DFT results

L12 Pd₃Ti (Pm3̄m), Zr dopant on a Ti site (ZrTi), 1-in-8 replacement | PBEsol | density of states within about 0.4 eV of the Fermi energy: 0.345 states/eV per atom
MoTiS₄ (P6̄m2) | revTPSS (remark: doubtful) | density of states within about 0.4 eV of the Fermi energy: 0.215 states/eV per atom
CdSnSb2 (R3m) | PBE | density of states within about 0.4 eV of the Fermi energy: 0.261 states/eV per atom
Ni₄Pt₃Ge₃Si (P3m1) | r2SCAN | density of states within about 0.4 eV of the Fermi energy: 0.414 states/eV per atom